DFT results

compound & space group & case & theory & remark & result \\
\hline
Na$_{2}$Dy$_{8}$Ge$_{6}$O$_{24}$(O$_{2}$) & P$\bar{3}$ & - & HSE06 & 4f levels left out & calculated direct band gap 5.15 eV; calculated band gap with SOC 5.11 eV \\
copper germanate (CuGeO$_{3}$) & P$\bar{6}$2m & (11$\bar{2}$0) facet & r2SCAN+U+rVV10 & - & surface energy σ 0.30 J m⁻² \\
Cs5RbPtTe2 & Pnma & - & r2SCAN+rVV10 & - & formation energy -0.86 eV atom⁻¹ \\
Nb$_{4}$CS$_{4}$ & I4/mcm & NM calculation & r²SCAN & - & mean atomic volume 26.4 A^3/atom \\
MgZnAl$_{2}$GeTe$_{3}$ & Pc & - & HSE06 & - & magnetic moment 0.00 μB/atom \\
Lu$_{3}$TaO$_{7}$ & C222$_{1}$ & NM calculation & r2SCANh & - & calculated direct band gap 4.93 eV; density 9.71 g/cm³ \\
(30$\bar{3}$1) ordered Ti$_{3}$In$_{0.5}$Ga$_{0.5}$ surface & P$\bar{6}$m2 & - & r²SCAN & - & surface energy σ 1.83 J m⁻² \\
NaSr4Ni4PtCu2 & P-3m1 & - & r2SCAN+rVV10 & - & density 5.18 g/cm³; decomposition energy ΔE$_{d}$ (compound minus competing phases) 84 meV atom⁻¹; cohesive energy E$_{c}$ 3.68 eV atom⁻¹; density of states at the Fermi level 0.61 per eV per atom \\
Pb2TeF2 & I4/mmm & - & r2SCAN+rVV10 & - & bulk elastic modulus 59 GPa \\
NaLuI$_{4}$ & P2/c & - & HSE06 & - & magnetic moment 0.00 μB/atom \\
Ti4Ge3 & I-43d & - & r²SCAN & - & magnetic moment 0.00 μB/atom \\
Ba$_{2}$Y$_{2}$Bi$_{3}$ & R$\bar{3}$m & - & r2SCAN+rVV10 & the magnetic order is undecided & magnetic moment 0.14 μB/atom \\